Simulation summary

HSE06 on r2SCAN geometries gives In dopant on the Si sublattice at the C-core Lomer dislocation (pure edge) in SiC (space group F-43m) (Burgers vector 1/2⟨110⟩, line along ⟨110⟩, glide plane (001), core structure: 5/7 ring, one defect per 12.3 Å of line) (remark: the same calculation in r2SCAN missed its lab check in Si; the crystal between the cell's cores is strongly sheared) a defect–dislocation interaction energy at defect charge q = -1, with attraction counted as positive of 2.59 eV.
r2SCAN meta-GGA gives cobalt on the silicon site at the undissociated 60° dislocation in Si (space group Fd-3m) (Burgers vector 1/2⟨110⟩, line along ⟨110⟩, glide plane (111), core structure: glide set, with a 5/7 ring and its core atoms paired along the line, one defect per 15.4 Å of line) (remark: this method missed its lab check; the clean dislocation would itself be charged) a binding energy to the dislocation (positive = attractive) for a mid-gap Fermi level, charge state 0 at the core and -1 in the bulk of 1.59 eV.